First-principles data

At the PBEsol + Boltzmann transport with a constant mean free path level, Os2B3 [P63/mmc, no. 194] (r2SCAN-optimized geometry) (remark: the same calculation in r2SCAN missed its lab check) shows an ordinary weak-field Hall coefficient at 295 K (negative if electron-like) (field along a) of 6.14 ×10⁻¹⁰ m³/C, an ordinary weak-field Hall coefficient at 295 K (negative if electron-like) (field along c) of -2.88 ×10⁻¹⁰ m³/C and an ordinary weak-field Hall coefficient at 295 K (negative if electron-like) (averaged over directions) of 3.13 ×10⁻¹⁰ m³/C.
At the HSE06 + Boltzmann transport with a constant mean free path level, BaOs2P2 [I4/mmm, no. 139] (r2SCAN-optimized geometry) (remark: the same calculation in r2SCAN missed its lab check; so anisotropic that a polycrystal's value can lie far from the mean) shows an ordinary weak-field Hall coefficient at 295 K (negative if electron-like) (field along a) of 5.47 ×10⁻¹⁰ m³/C, an ordinary weak-field Hall coefficient at 295 K (negative if electron-like) (field along c) of -2.52 ×10⁻¹⁰ m³/C and an ordinary weak-field Hall coefficient at 295 K (negative if electron-like) (averaged over directions) of 2.80 ×10⁻¹⁰ m³/C.
At the r2SCAN with spin–orbit coupling + Boltzmann transport with a constant relaxation time level, WPt2 [Immm] (r2SCAN structure, axes a < b < c) (remark: the same calculation in r2SCAN missed its lab check on Hall coefficients for a constant mean free path; so anisotropic that a polycrystal's value can lie far from the mean) shows an ordinary weak-field Hall coefficient at 295 K (negative if electron-like) (field along a) of 4.89 ×10⁻¹⁰ m³/C, an ordinary weak-field Hall coefficient at 295 K (negative if electron-like) (field along b) of 0.888 ×10⁻¹⁰ m³/C, an ordinary weak-field Hall coefficient at 295 K (negative if electron-like) (field along c) of 1.55 ×10⁻¹⁰ m³/C and an ordinary weak-field Hall coefficient at 295 K (negative if electron-like) (averaged over directions) of 2.44 ×10⁻¹⁰ m³/C.
According to LAK + Boltzmann transport with a constant relaxation time, Y2Ni2In [P4/mbm, no. 127] (r2SCAN-optimized geometry) (remark: the same calculation in r2SCAN missed its lab check on Hall coefficients for a constant mean free path; a component's sign depends on the scattering that is assumed) has an ordinary weak-field Hall coefficient at 295 K (negative if electron-like) (field along a) of -1.08 ×10⁻¹⁰ m³/C, an ordinary weak-field Hall coefficient at 295 K (negative if electron-like) (field along c) of -1.26 ×10⁻¹⁰ m³/C and an ordinary weak-field Hall coefficient at 295 K (negative if electron-like) (averaged over directions) of -1.14 ×10⁻¹⁰ m³/C.
At the PBEsol + Boltzmann transport with a constant relaxation time level, LaAuCd [P-62m, no. 189] (r2SCAN-optimized geometry) (remark: the same calculation in r2SCAN missed its lab check on Hall coefficients for a constant mean free path; a component's sign depends on the scattering that is assumed) shows an ordinary weak-field Hall coefficient at 295 K (negative if electron-like) (field along a) of 1.36 ×10⁻¹⁰ m³/C, an ordinary weak-field Hall coefficient at 295 K (negative if electron-like) (field along c) of 8.58 ×10⁻¹⁰ m³/C and an ordinary weak-field Hall coefficient at 295 K (negative if electron-like) (averaged over directions) of 3.77 ×10⁻¹⁰ m³/C.
According to r2SCAN + Boltzmann transport with a constant mean free path, WGe2 [Pnma, no. 62] (crystal structure from r2SCAN, cell edges b, a, c in order of increasing length) (remark: this method missed its lab check; a component's sign depends on the scattering that is assumed; the bands' parts of the mean Hall coefficient nearly cancel, so unequal scattering could change even its sign) has an ordinary weak-field Hall coefficient at 295 K (negative if electron-like) (field along a) of 20.3 ×10⁻¹⁰ m³/C, an ordinary weak-field Hall coefficient at 295 K (negative if electron-like) (field along b) of -43.1 ×10⁻¹⁰ m³/C, an ordinary weak-field Hall coefficient at 295 K (negative if electron-like) (field along c) of -1.62 ×10⁻¹⁰ m³/C and an ordinary weak-field Hall coefficient at 295 K (negative if electron-like) (averaged over directions) of -8.14 ×10⁻¹⁰ m³/C.
According to HSE06 + Boltzmann transport with a constant relaxation time, insizwaite (PtBi2) (r2SCAN-optimized geometry) (remark: the same calculation in r2SCAN missed its lab check on Hall coefficients for a constant mean free path; without dispersion, so weakly bound layers or chains may lie too far apart; the mean Hall coefficient's sign depends on the scattering that is assumed) has an ordinary weak-field Hall coefficient at 295 K (negative if electron-like) of -3.08 ×10⁻¹⁰ m³/C.
At the HSE06 + Boltzmann transport with a constant mean free path level, MoRhP [Pnma] (r2SCAN structure, axes b < a < c) (remark: the same calculation in r2SCAN missed its lab check; the mean Hall coefficient's sign depends on the scattering that is assumed; so anisotropic that a polycrystal's value can lie far from the mean) shows an ordinary weak-field Hall coefficient at 295 K (negative if electron-like) (field along a) of 12.4 ×10⁻¹⁰ m³/C, an ordinary weak-field Hall coefficient at 295 K (negative if electron-like) (field along b) of -32.9 ×10⁻¹⁰ m³/C, an ordinary weak-field Hall coefficient at 295 K (negative if electron-like) (field along c) of -10.0 ×10⁻¹⁰ m³/C and an ordinary weak-field Hall coefficient at 295 K (negative if electron-like) (averaged over directions) of -10.2 ×10⁻¹⁰ m³/C.
According to r2SCAN + Boltzmann transport with a constant mean free path, YAgPb [P-62m] (r2SCAN structure) (remark: this method missed its lab check; the bands' parts of the mean Hall coefficient nearly cancel, so unequal scattering could change even its sign; so anisotropic that a polycrystal's value can lie far from the mean) has an ordinary weak-field Hall coefficient at 295 K (negative if electron-like) (field along a) of -55.9 ×10⁻¹⁰ m³/C, an ordinary weak-field Hall coefficient at 295 K (negative if electron-like) (field along c) of 116 ×10⁻¹⁰ m³/C and an ordinary weak-field Hall coefficient at 295 K (negative if electron-like) (averaged over directions) of 1.49 ×10⁻¹⁰ m³/C.
At the LAK + Boltzmann transport with a constant mean free path level, HfRh3B [Pm-3m] (r2SCAN structure) (remark: the same calculation in r2SCAN missed its lab check; its Fermi surface is small, so slight doping could change this greatly; it has a gap, or nearly one, in some functional, so may be no metal; the mean Hall coefficient's sign depends on the scattering that is assumed) shows an ordinary weak-field Hall coefficient at 295 K (negative if electron-like) of -289 ×10⁻¹⁰ m³/C.
At the r2SCAN + Boltzmann transport with a constant mean free path level, Nb4V2Si5 [Ibam] (r2SCAN structure, axes c < a < b) (remark: this method missed its lab check; a component's sign depends on the scattering that is assumed; the bands' parts of the mean Hall coefficient nearly cancel, so unequal scattering could change even its sign) shows an ordinary weak-field Hall coefficient at 295 K (negative if electron-like) (field along a) of -2.07 ×10⁻¹⁰ m³/C, an ordinary weak-field Hall coefficient at 295 K (negative if electron-like) (field along b) of -2.49 ×10⁻¹⁰ m³/C, an ordinary weak-field Hall coefficient at 295 K (negative if electron-like) (field along c) of 0.383 ×10⁻¹⁰ m³/C and an ordinary weak-field Hall coefficient at 295 K (negative if electron-like) (averaged over directions) of -1.39 ×10⁻¹⁰ m³/C.
At the r2SCAN + Boltzmann transport with a constant mean free path level, YRh3 [P63/mmc, no. 194] (r2SCAN-optimized geometry) (remark: this method missed its lab check; the bands' parts of the mean Hall coefficient nearly cancel, so unequal scattering could change even its sign) shows an ordinary weak-field Hall coefficient at 295 K (negative if electron-like) (field along a) of -1.45 ×10⁻¹⁰ m³/C, an ordinary weak-field Hall coefficient at 295 K (negative if electron-like) (field along c) of 2.57 ×10⁻¹⁰ m³/C and an ordinary weak-field Hall coefficient at 295 K (negative if electron-like) (averaged over directions) of -0.114 ×10⁻¹⁰ m³/C.
At the LAK + Boltzmann transport with a constant mean free path level, LiPt2 [Fd-3m, no. 227] (r2SCAN-optimized geometry) (remark: the same calculation in r2SCAN missed its lab check) shows an ordinary weak-field Hall coefficient at 295 K (negative if electron-like) of 1.70 ×10⁻¹⁰ m³/C.
According to HSE06 + Boltzmann transport with a constant mean free path, BaZnSi [P63/mmc, no. 194] (r2SCAN-optimized geometry) (remark: the same calculation in r2SCAN missed its lab check; the mean Hall coefficient's sign depends on the scattering that is assumed; so anisotropic that a polycrystal's value can lie far from the mean) has an ordinary weak-field Hall coefficient at 295 K (negative if electron-like) (field along a) of -31.4 ×10⁻¹⁰ m³/C, an ordinary weak-field Hall coefficient at 295 K (negative if electron-like) (field along c) of 12.8 ×10⁻¹⁰ m³/C and an ordinary weak-field Hall coefficient at 295 K (negative if electron-like) (averaged over directions) of -16.7 ×10⁻¹⁰ m³/C.
At the HSE06 + Boltzmann transport with a constant relaxation time level, Ta3AlC2 [P63/mmc] (r2SCAN structure) (remark: the same calculation in r2SCAN missed its lab check on Hall coefficients for a constant mean free path; this method found a gap on its coarse mesh, which may be false) shows an ordinary weak-field Hall coefficient at 295 K (negative if electron-like) (field along a) of 3.45 ×10⁻¹⁰ m³/C, an ordinary weak-field Hall coefficient at 295 K (negative if electron-like) (field along c) of -70.1 ×10⁻¹⁰ m³/C and an ordinary weak-field Hall coefficient at 295 K (negative if electron-like) (averaged over directions) of -21.1 ×10⁻¹⁰ m³/C.
According to r2SCAN with spin–orbit coupling + Boltzmann transport with a constant relaxation time, CaMo6S8 [R-3, no. 148] (r2SCAN-optimized geometry) (remark: the same calculation in r2SCAN missed its lab check on Hall coefficients for a constant mean free path) has an ordinary weak-field Hall coefficient at 295 K (negative if electron-like) (field along a) of 7.14 ×10⁻¹⁰ m³/C, an ordinary weak-field Hall coefficient at 295 K (negative if electron-like) (field along c) of 9.32 ×10⁻¹⁰ m³/C and an ordinary weak-field Hall coefficient at 295 K (negative if electron-like) (averaged over directions) of 7.87 ×10⁻¹⁰ m³/C.
According to LAK + Boltzmann transport with a constant mean free path, Ta2Be [I4/mcm, no. 140] (r2SCAN-optimized geometry) (remark: the same calculation in r2SCAN missed its lab check) has an ordinary weak-field Hall coefficient at 295 K (negative if electron-like) (field along a) of 1.09 ×10⁻¹⁰ m³/C, an ordinary weak-field Hall coefficient at 295 K (negative if electron-like) (field along c) of 6.61 ×10⁻¹⁰ m³/C and an ordinary weak-field Hall coefficient at 295 K (negative if electron-like) (averaged over directions) of 2.93 ×10⁻¹⁰ m³/C.
At the PBEsol + Boltzmann transport with electron-phonon scattering level, LuPb3 [Pm-3m, no. 221] (remark: the same calculation in r2SCAN missed its lab check on Hall coefficients for a constant mean free path) shows an ordinary weak-field Hall coefficient at 295 K (negative if electron-like) of 1.11 ×10⁻¹⁰ m³/C and a phonon-limited Hall mobility at 295 K of 4.3 cm²/(V s).
According to PBEsol + Boltzmann transport with a constant relaxation time, La3MgBi5 [P63/mcm, no. 193] (r2SCAN-optimized geometry) (remark: the same calculation in r2SCAN missed its lab check on Hall coefficients for a constant mean free path; without dispersion, so weakly bound layers or chains may lie too far apart; a component's sign depends on the scattering that is assumed) has an ordinary weak-field Hall coefficient at 295 K (negative if electron-like) (field along a) of 1.57 ×10⁻¹⁰ m³/C, an ordinary weak-field Hall coefficient at 295 K (negative if electron-like) (field along c) of 29.6 ×10⁻¹⁰ m³/C and an ordinary weak-field Hall coefficient at 295 K (negative if electron-like) (averaged over directions) of 10.9 ×10⁻¹⁰ m³/C.
At the HSE06 + Boltzmann transport with a constant relaxation time level, MoSi2-type Au2Al [I4/mmm, no. 139] (r2SCAN-optimized geometry) (remark: the same calculation in r2SCAN missed its lab check on Hall coefficients for a constant mean free path; the lattice has imaginary phonons at 295 K in one or more functionals) shows an ordinary weak-field Hall coefficient at 295 K (negative if electron-like) (field along a) of 0.488 ×10⁻¹⁰ m³/C, an ordinary weak-field Hall coefficient at 295 K (negative if electron-like) (field along c) of 0.416 ×10⁻¹⁰ m³/C and an ordinary weak-field Hall coefficient at 295 K (negative if electron-like) (averaged over directions) of 0.464 ×10⁻¹⁰ m³/C.
According to RPBE + Boltzmann transport with electron-phonon scattering, La3Al [Pm-3m] (remark: the same calculation in r2SCAN missed its lab check on Hall coefficients for a constant mean free path; the lattice has imaginary phonons at 295 K in one or more functionals; the mean free path is too short for Boltzmann transport to be reliable) has an ordinary weak-field Hall coefficient at 295 K (negative if electron-like) of -0.921 ×10⁻¹⁰ m³/C and a phonon-limited Hall mobility at 295 K of 0.75 cm²/(V s).
According to RPBE + Boltzmann transport with electron-phonon scattering, BaSn [Cmcm, no. 63] (unit cell chosen so that c < a < b) (remark: the same calculation in r2SCAN missed its lab check on Hall coefficients for a constant mean free path; so anisotropic that a polycrystal's value can lie far from the mean; the functionals disagree on the Hall coefficient's sign) has an ordinary weak-field Hall coefficient at 295 K (negative if electron-like) (field along a) of -19.9 ×10⁻¹⁰ m³/C, an ordinary weak-field Hall coefficient at 295 K (negative if electron-like) (field along b) of 14.4 ×10⁻¹⁰ m³/C, an ordinary weak-field Hall coefficient at 295 K (negative if electron-like) (field along c) of -36.9 ×10⁻¹⁰ m³/C, an ordinary weak-field Hall coefficient at 295 K (negative if electron-like) (averaged over directions) of -14.1 ×10⁻¹⁰ m³/C and a phonon-limited Hall mobility at 295 K (from the means over directions) of 23 cm²/(V s).
At the LAK + Boltzmann transport with a constant relaxation time level, Ca2Pd3Ge [R-3m, no. 166] (r2SCAN-optimized geometry) (remark: the same calculation in r2SCAN missed its lab check on Hall coefficients for a constant mean free path; a component's sign depends on the scattering that is assumed) shows an ordinary weak-field Hall coefficient at 295 K (negative if electron-like) (field along a) of -1.78 ×10⁻¹⁰ m³/C, an ordinary weak-field Hall coefficient at 295 K (negative if electron-like) (field along c) of -1.09 ×10⁻¹⁰ m³/C and an ordinary weak-field Hall coefficient at 295 K (negative if electron-like) (averaged over directions) of -1.55 ×10⁻¹⁰ m³/C.
At the r2SCAN + Boltzmann transport with a constant mean free path level, BaPtSb [P-6m2, no. 187] (r2SCAN-optimized geometry) (remark: this method missed its lab check; without dispersion, so weakly bound layers or chains may lie too far apart; so anisotropic that a polycrystal's value can lie far from the mean) shows an ordinary weak-field Hall coefficient at 295 K (negative if electron-like) (field along a) of 7.32 ×10⁻¹⁰ m³/C, an ordinary weak-field Hall coefficient at 295 K (negative if electron-like) (field along c) of 5.65 ×10⁻¹⁰ m³/C and an ordinary weak-field Hall coefficient at 295 K (negative if electron-like) (averaged over directions) of 6.76 ×10⁻¹⁰ m³/C.